{"compound": "HfSnS2 (11-20)", "space_group": "R-3m", "system": "13.9 Å thick film", "method": "r2SCAN", "calculated band gap [eV]": 0.00}
{"compound": "Pt7Cu", "space_group": "Fm-3m", "method": "BEEF-vdW", "density of states within about 0.4 eV of the Fermi level [states/eV per atom]": 1.271}
{"compound": "Y2ScH3I6", "space_group": "Cm", "method": "rVV10", "energy of formation [eV/atom]": -1.40}
{"compound": "Fe3SnGe", "system": "thin (10-11)-oriented layer, thickness ≈ 8 Å, indices referred to the ordered cell, Os substituted for the outermost Fe", "method": "PBEsol", "density of states within about 0.2 eV of the Fermi level [states/eV per atom]": 0.688, "spin polarisation near the Fermi level [%]": 5.05, "largest spin moment on one atom [μB]": 2.018}
{"compound": "InGa3P3Sb", "space_group": "Pm", "method": "HSE06", "calculated widest gap near the Fermi level [eV]": 0.561, "calculated gap between filled and empty levels [eV]": 0.561}
{"compound": "IrRhPd", "space_group": "P-3m1", "method": "r²SCAN+SOC", "calculated band gap [eV]": 0.00}
{"compound": "CaScCuSe3 (001)", "space_group": "P2_1/m", "system": "16.9 Å thick film", "method": "r²SCAN+D3(BJ)", "calculated smallest direct gap [eV]": 0.614}
{"compound": "MgHgZnSe3", "space_group": "P3m1", "system": "neutral interstitial fluorine atom, 24 atoms per supercell, pure elements as reference", "method": "PBEsol", "defect formation energy [eV]": -2.70}
{"compound": "Sc4AsSbBi2", "space_group": "P2/m", "system": "neutral Sc vacancy (next to 2 As, 3 Bi and 1 Sb), 32-atom cell", "method": "HISS", "density of states within about 0.4 eV of the Fermi level [states/eV per atom]": 0.202}
{"compound": "Cs2RbAg3As2", "space_group": "R-3m", "method": "HSE06", "bulk modulus [GPa]": 20}
{"compound": "SrAgCu", "system": "thin (11-20)-oriented layer, approximately 11 Å thick, with Pd on the outermost Ag sites", "method": "r2SCAN", "calculated band gap [eV]": 0.00}
{"compound": "MgCd4S3Se2 (11-20)", "space_group": "R3m", "system": "6.3 Å thick film", "method": "r²SCAN+D3(BJ)", "surface energy [J/m2]": 0.59}